MoRuIr6Co4 (space group No. 2) was studied in LDA, where its computed band-gap energy equals 0.00 eV.